Calculated properties

At the harmonic transition-state theory on RPBE//rev-vdW-DF2 level, dissociation of adsorbed CH into C* and H* on Ru(10-15) shows a log10 of the rate constant of the forward reaction in s⁻¹ at 200 °C of 4.6, a log10 of the rate constant of the forward reaction in s⁻¹ at 300 °C of 6.1, a log10 of the rate constant of the forward reaction in s⁻¹ at 400 °C of 7.2 and a log10 of the site-normalized backward rate constant in s⁻¹ at unit coverages, 300 °C of 5.3.